Simulation summary

SiO₂(101) (α-cristobalite) with 4.9 F nm⁻², etch step (*O)SiF3 + Cl(g) → *O• + SiClF3(g) (Cl• breaking the last Si-O back bond, from the Si side; once the site has reacted with 2 HF), 1.63 nm² supercell by RPBE//r²SCAN+rVV10 (remark: not checked against measurements; without the halogen atom's spin-orbit coupling) → adsorption energy before reaction (negative if bound) 0.25 eV, reaction energy (from the separated reactants to the separated products) 0.56 eV, reaction energy (from the separated reactants to the adsorbed products, before desorption) 0.70 eV
otherwise H-terminated Ge(001)-(2×1), reaction SbCl3(g) → SbCl2* + Cl* (dissociative adsorption) at the two atoms of one dimer (bare Ge and bare Ge), 2.56 nm² supercell by r²SCAN+rVV10 (remark: not checked against measurements) → adsorption energy before reaction (negative if bound) -0.60 eV, reaction energy (from the separated reactants to the product) -2.22 eV
β-Si₃N₄(0001) with NH₂ at 6.0 × 10¹⁴ cm⁻² and NH at 6.0 × 10¹⁴ cm⁻², reaction Ta-N-H* + AlMe3 → Ta-N-AlMe2* + CH4 (next cycle's ligand exchange; following N-H* + TaCl5 → N-TaCl4* + HCl and then N-TaCl4* + NH3 → N-TaCl3(NH2)* + HCl and then N-TaCl3(NH2)* + NH3 → N-TaCl2(NH2)2* + HCl and then N-TaCl2(NH2)2* + NH3 → N-TaCl(NH2)3* + HCl and then N-TaCl(NH2)3* + NH3 → N-Ta(NH2)4* + HCl; the grafted Ta is bonded to one NH of the surface), cell area 1.50 nm² by RPBE//r²SCAN+rVV10 (remark: not checked against measurements) → adsorption energy before reaction (negative if bound) -0.67 eV, reaction energy (from the separated reactants to the separated products) -1.67 eV, reaction energy (from the separated reactants to the separated products, at the best site found) -1.80 eV, reaction energy (from the separated reactants to the adsorbed products, before desorption) -1.63 eV, desorption energy of the gaseous product -0.05 eV
dimerized Si(100)-(2×1) with one terminal Si-H bond per dimer atom, etch step Br2(g) → Br (held as an anion, near the surface but with no covalent bond to it) + Br (on a further Si and its neighbour Si), with the surface's Si-Si parted (the first reaction of Br2 near the Si-Si dimer bond of (*Si)2(*SiH)SiBr), cell area 1.18 nm² by rev-vdW-DF2//r²SCAN+rVV10 (remark: not checked against measurements) → adsorption energy before reaction (negative if bound) -0.42 eV, reaction energy (from the separated reactants to the product) -0.12 eV